Calculated properties

diffusion of the pair of substitutional Cl and a vacancy on Al sites along the Σ11 (113)[1-10] symmetric tilt grain boundary in L12 Al3Sc was studied in PBEsol (remark: not checked against measurements; a lower path may exist), where its migration barrier (along [1-10]) equals 1.70 eV, its migration barrier (along [33-2]) equals 1.92 eV, its migration barrier in the easiest direction minus the bulk's equals 0.19 eV and its migration barrier in the easiest direction minus the bulk's, plus the segregation energy equals -0.71 eV.
the Mo_Ti substitutional defect at the (131) twin boundary in C54-type TiSi2 (substituting on the most open Ti site, one solute atom per 0.73 nm², with a the shortest axis and c the longest) was studied in r²SCAN (remark: not checked against measurements), where its segregation energy from a substitutional site in bulk TiSi2 (negative if bound) equals 0.47 eV.
Within BEEF-vdW on rev-vdW-DF2 geometries, an ordered monolayer of the phosphonic acid C6H2F5O3P (R-PO(OH)2 → RPO3H* + ½ H2, R = pentafluorophenyl) on bare Mo(110) (2.86 molecules per nm², 1 per cell) (remark: not checked against measurements) is found to have a reaction energy per molecule (from the uncoated surface and the gas, negative if favourable) of -2.51 eV and a work function of the uncoated surface of 4.79 eV.
Within G0W0@ωB97X-D3(BJ)//ωB97X-D3(BJ), gaseous Ir(acac)3 (name: tris(acetylacetonato)iridium) (remark: not checked against measurements) is found to have a binding energy of occupied level 13 (counted from the highest, with levels of like energy grouped) of 13.8 eV, a binding energy of occupied level 14 (counted from the highest, with levels of like energy grouped) of 14.0 eV, a binding energy of occupied level 15 (counted from the highest, with levels of like energy grouped) of 14.1 eV, a binding energy of occupied level 16 (counted from the highest, with levels of like energy grouped) of 14.3 eV, a binding energy of occupied level 17 (counted from the highest, with levels of like energy grouped) of 14.7 eV and a binding energy of occupied level 18 (counted from the highest, with levels of like energy grouped) of 15.0 eV.
Cl substituting for Ir at the coincidence interface of IrAl(110) with Ta-terminated WC-type TaN(0001) (one solute atom per 1.14 nm², matched at 9:16 surface cells, rotated by 5.9°, TaN strained by -0.4% and -4.2%) was studied in PBEsol (remark: not checked against measurements; an idealized interface, with no sites tried inside the TaN), where its segregation energy from a substitutional site in bulk IrAl (negative if bound) (most stable site) equals -1.60 eV.
the dissociation of adsorbed IrF into adsorbed Ir and F on Ir(111) with 23.3 preadsorbed B atoms per nm² (1.03 nm² cell) was studied in RPBE//rev-vdW-DF2 (remark: the surface itself rearranges; the search may have missed a lower arrangement of the layer), where its activation barrier from the adsorbed reactant equals 1.24 eV, its reverse activation barrier from the separately adsorbed products equals 2.01 eV and its energy of the transition state less that on the clean surface, both relative to the gas equals -1.62 eV.
Within DD-r2SCAN, a pair made of a nitrogen self-interstitial and a gallium-for-aluminum substitution in 2H-AlN (in its lowest form at each charge) (remark: not checked against measurements) is found to have a transition level above valence band (+3/+2) of 0.51 eV, a pressure coefficient of the transition level's height above the valence band (+3/+2) of -14 meV/GPa and a pressure coefficient of the transition level's depth below the conduction band (+3/+2) of 58 meV/GPa.
Within r2SCAN+rVV10 on rev-vdW-DF2 geometries, an ordered monolayer of the amine C12H27N (R-NH2 → RNH2*, R = dodecyl) on bare Al(111) surface (4.15 molecules per nm², 2 per cell) (remark: this kind of calculation missed its lab check; such changes were mostly too negative; a thicker slab binds a little more weakly; its size may be too small, as electrons may leak into the layer) is found to have a change in work function on coating of -2.63 eV.
A pair made of a fluorine-for-oxygen substitution and a chlorine-for-oxygen substitution in monoclinic ZrO2 (P2_1/c, No. 14) (charge +1, spin 1/2, on the O site with 3 Zr at a mean 2.09 Å and the O site with 3 Zr at a mean 2.09 Å, about C1 symmetry, nucleus: Cl with 3 Zr at 2.45 to 2.64 Å, 1 F at 2.61 Å and 3 O at 2.69 to 2.79 Å, part of the defect, 2.45 Å from the atom with the most spin) was studied in HSE06 (remark: the isotropic part lacks core polarization; in a test radical the isotropic part was over 25% off the all-electron value), where its principal ³⁵Cl hyperfine value (smallest in size) equals -0.81 MHz, its principal ³⁵Cl hyperfine value (middle in size) equals -3.10 MHz and its principal ³⁵Cl hyperfine value (largest in size) equals -4.54 MHz.
a single Cl atom on a freestanding 1H-WS2 monolayer with one S vacancy in the top surface (where it lands from below) was studied in r2SCAN+rVV10, where its height above the sheet's mid-plane equals -4.04 Å, its Bader charge of Cl equals -0.36 e, its magnetic moment in the PAW sphere of Cl equals 0.39 μB, its shortest distance from the guest Cl to the sheet's S equals 2.47 Å, its largest displacement of an atom of the sheet equals 0.09 Å and its net spin moment equals 1 μB.
Interstitial W in monoclinic HfO2 (P21/c) (net spin 0 μB at charge 0 and 1 μB at charge -1) was studied in HSE06 (remark: the spin is unsure; a lower electronic state was found; the carrier changes its orbital on the way; from an extrapolated curve; such barriers missed their lab check, and real ones can be far lower), where its classical capture barrier from the configuration-coordinate curves (electron capture at charge 0) equals 0.19 eV and its Marcus capture barrier (electron capture at charge 0) equals 0.08 eV.
Within PW6B95-D3(BJ)//ωB97X-D3(BJ), the homogeneous gas-phase silylation step SiH2I2 + SiHCl3 → SiHI2SiCl3 + H2 (remark: not checked against measurements) is found to have an activation enthalpy at 298 K (from separated reactants, singlet path) of 256.3 kJ/mol.
Ag3Sn (Pmmn, No. 59) (D0a structure, axes b < c < a, in tension along [100], other stresses relaxed) was studied in RPBE, where its true tensile stress (at 9.4% tensile strain) equals 2.12 GPa, its true tensile stress (at 10% tensile strain) equals 2.11 GPa, its true tensile stress (at 10.3% tensile strain) equals 2.09 GPa, its true tensile stress (at 10.6% tensile strain) equals 2.04 GPa, its true tensile stress (at 11.2% tensile strain) equals 1.86 GPa and its true tensile stress (at 12.5% tensile strain) equals 1.44 GPa.
Within HSE06 (relaxed in HSE06), hydrogen interstitial (H_i) in amorphous In-Zn oxide with In:Zn = 1:2 (156-atom sample no. 7, Fermi level at the conduction band minimum, against ½H2) (remark: a learned potential made the glass; the activation energy is too high, to judge by measurements; corrected for the glass's own relaxation) is found to have a lowest formation energy plus long-range migration barrier (charge +1) of -0.21 eV.
Within LAK on r2SCAN geometries, an O atom (bonded to 1 In and 2 Ga; 2.87 Å from the defect) at an O vacancy holding one H (charge -1; as H on metal; the missing O was bonded to 2 In and 1 Ga; nearest metals Ga at 1.9 Å, In at 2.3 Å, In at 2.5 Å, In at 3.6 Å and Ga at 3.7 Å) in amorphous InGaO_x (In/Ga = 1/1) (remark: such values missed their lab check; a learned potential made the glass; it may ionize in a larger cell; metals trap two of the electrons, and in HSE06 such forms are almost never as stable as charge +1) is found to have a quadrupole coupling C_Q of ¹⁷O of 5.62 MHz.
The reaction Si-O + HCl → Si-Cl + H-O of one molecule with one Si-O bond in amorphous SiO2 of low density (at one 1.62 Å bond picked for a low transition state, with the attacked Si bonded to 4 O, and the leaving O to 2 Si at an angle of 123° to the bond) was studied in r2SCAN+rVV10 (remark: this method missed its lab check on reaction energies; the glass is a bond-switching model; the attacked bond doesn't fully break), where its reaction energy (from the free gas and the empty glass, negative if favourable) equals 0.46 eV.
Within r2SCAN+rVV10//rev-vdW-DF2, Al(C2H5)I2 adsorbed on Al/Cu-terminated η2-CuAl(001) (axes b < c < a) (remark: the same calculation in rev-vdW-DF2 missed its lab check on binding energies) is found to have a harmonic free energy of adsorption at 10 Pa (200 °C) of -1.03 eV, a harmonic free energy of adsorption at 10 Pa (300 °C) of -0.75 eV and a harmonic free energy of adsorption at 10 Pa (400 °C) of -0.47 eV.
Within HSE06 on r2SCAN geometries, an O atom (bonded to 3 Ga; 3.60 Å from the defect) at interstitial H (charge +1; as a hydroxyl; nearest metals Ga at 2.4 Å, Ga at 2.5 Å, Ga at 2.5 Å, Ga at 2.6 Å and Ga at 3.0 Å) in a-Ga2O3 (remark: such values missed their lab check; a learned potential made the glass) is found to have a quadrupole coupling C_Q of ¹⁷O of 6.31 MHz.
A bismuth-for-gallium substitution in α-GaN (charge +2, no free-carrier scattering, 1e20 defects/cm³, averaged over directions) was studied in r2SCAN + T-matrix and Boltzmann transport (remark: this method missed its lab check on dopants that give free carriers; the defect's scattering is probably a little low), where its reduction of the lattice thermal conductivity at 300 K equals 63 % and its added thermal resistivity at 300 K equals 7.0 m K/kW.
F transfer to the surface (NbF5* → NbF4* + F*) on the Si-terminated NbSi2(10-12) slab with a preadsorbed Cl layer of 7.8 atoms nm⁻² (1.53 nm² cell) was studied in RPBE//rev-vdW-DF2 (remark: the surface itself rearranges; the layer rearranges into a lower form than its reference; the layer has a lower arrangement that the search missed; counts from the reactant's rearranged layer; the reactant is unbound in this method, so this means little), where its activation barrier from the adsorbed reactant equals 1.00 eV.
the reaction Rh(C2H4)2(acac)* → Rh(CH3C(O)CHC(CH2)O)(C2H4)2* + H* on Rh(111) precovered with 6.4 CH3 per nm² (1.57 nm² cell, acac: acetylacetonate) was studied in harmonic transition-state theory on optB88-vdW//rev-vdW-DF2 (remark: the same calculation in rev-vdW-DF2 missed its lab check on clean surfaces' barriers; the barrier may be too high, as the path starts above the reactants' lowest state; may be too fast, as any rise to the separated fragments isn't counted), where its log10 of the forward rate constant in s⁻¹ (200 °C) equals 0.1, its log10 of the forward rate constant in s⁻¹ (300 °C) equals 1.9 and its log10 of the forward rate constant in s⁻¹ (400 °C) equals 3.2.
Within rev-vdW-DF2, SiH3 adsorbed at 4.0 PF3 nm⁻² precoverage on the Si-terminated tetragonal MoSi2(112) surface (1.24 nm² cell) (remark: the surface itself rearranges; the layer rearranges into a lower form than its reference; an adsorbed state may be short-lived; the layer has a lower arrangement that the search missed; the search may have missed a lower arrangement of the layer) is found to have a net Bader charge on the adsorbate of 0.11 e, a work function change on adsorption of -0.11 eV and a highest harmonic wavenumber of the adsorbate of 2174 cm-1.
Nb_3 on unpassivated Si(100) p(2×2) (buckled-dimer reconstruction) (lowest flat-lying form) was studied in r2SCAN+rVV10 (remark: may include a change of the surface itself; an atom lies within the surface; the flat form isn't level), where its shortest Nb-Nb distance within the cluster equals 2.65 Å, its shortest distance to a surface Si atom equals 2.54 Å, its net Hirshfeld spin moment on the cluster equals 0.7 μB and its adhesion energy against the free cluster frozen in this shape (positive if bound) equals 12.67 eV.
One CO2 molecule in GeS2 (amorphous) (at one cell's lowest site, centred 3.14 Å from the nearest atom of the undisturbed glass, closest contact O to S 3.13 Å, at rest) was studied in r2SCAN+rVV10 (remark: a learned potential made the glass), where its harmonic wavenumber of the guest with the glass held still (highest mode) equals 2400 cm-1, its harmonic wavenumber of the guest with the glass held still (2nd highest mode) equals 1350 cm-1, its harmonic wavenumber of the guest with the glass held still (3rd highest mode) equals 630 cm-1, its harmonic wavenumber of the guest with the glass held still (4th highest mode) equals 630 cm-1, its harmonic wavenumber of the guest with the glass held still (5th highest mode) equals 110 cm-1 and its harmonic wavenumber of the guest with the glass held still (6th highest mode) equals 70 cm-1.
Within DD-r2SCAN, a mercury-for-magnesium substitution in rock-salt MgO (net spin 0 μB at charge 0 and 1 μB at charge -1) (remark: such barriers missed their lab check, and real ones can be far lower) is found to have a Marcus capture barrier (electron capture at charge 0) of 0.03 eV.
the reaction COH* → CO* + H* on Al-terminated D023-ZrAl3(110) was studied in rev-vdW-DF2, where its O-H distance in the transition state (breaking bond) equals 1.38 Å, its magnitude of the transition state's imaginary frequency (rigid slab) equals 1074 cm-1, its net Bader charge on the adsorbate in the transition state equals -2.21 e and its zero-point correction to the forward barrier equals -0.18 eV.
A pair made of a magnesium-for-indium substitution and a beryllium-for-indium substitution in cubic InP (F-43m, No. 216) (charge 0, atom: Mg with 3 P at 2.45 to 2.48 Å, part of the defect) was studied in HSE06 ΔSCF on r2SCAN geometries (remark: such values missed their lab check, which had only other elements; one k-point can split like atoms by about 0.3 eV; the frozen core may make Mg's shifts 10 to 20% too large), where its core-level Mg 2p binding-energy shift (relative to Mg on In's site at charge -1) equals 1.02 eV.
The reaction N-H* + LaCp3 → N-La(C5H5)2* + CpH (first ligand exchange) on β-Si3N4(0001) with 6.0 NH2 and 6.0 NH per nm² (1.50 nm² cell) was studied in rev-vdW-DF2//r2SCAN+rVV10 (remark: r2SCAN+rVV10 missed its lab check on barriers), where its activation barrier (from the adsorbed state) equals 1.54 eV, its transition-state energy (relative to the separated reactants) equals 0.49 eV, its reverse barrier (from the adsorbed products) equals 0.21 eV and its overall barrier (largest rise from any state to a later one, desorption included) equals 1.76 eV.
Sc on Zr's site in HfZrO4 (P21) (an ordered alloy) was studied in r²SCAN, where its unpaired electrons (charge +1) equals 0.0, its unpaired electrons (charge 0) equals 1 and its unpaired electrons (charge -1) equals 0.0.
The reaction FeBr* + 2 F* → Fe vacancy + FeF2Br(g) at a top Fe atom (originally bonded to 5 F) on FeF3(01-12) at its fivefold site (1.33 nm² cell) was studied in r2SCAN+rVV10 (remark: not checked against measurements; a state may be metastable), where its desorption energy of the etch product equals 4.74 eV.
a regular As-As bond with added NH near the interface of Al2O3 on As-terminated In0.5Ga0.5As(001) (1.2 Å into the In0.5Ga0.5As from interface 1, the upper As-terminated (001) face of In0.5Ga0.5As against Al2O3) was studied in r²SCAN (remark: one site in one model; one charge is only metastable; a lower structure may be missing; the passivant doesn't stay bonded at the defect; includes a wider rearrangement of the stack; the same calculation in HSE06 missed its lab check), where its transition level above valence band of In0.5Ga0.5As (+2/+1) equals -0.43 eV.
Within ωB97X-D3(BJ), gaseous TiCl3(hfac) (name: trichloro(hexafluoroacetylacetonato)titanium) is found to have a smallest Cl-Ti-O angle of 86 degrees, a largest Cl-Ti-O angle of 170 degrees and a O-Ti-O angle of 80 degrees.